r2SCAN + T-matrix and Boltzmann transport predicts that substitutional N on the C site in β-carborundum ([defect] = 1×10²⁰ cm⁻³, q = +1, ignoring scattering from mobile carriers) (remark: this method missed its lab check on dopants that give free carriers; the defect's scattering is probably a little low; the change in the bonds probably reaches beyond the atoms calculated) has a lattice thermal conductivity at 300 K (with only the defect's force-constant change) of 484 W/(m K).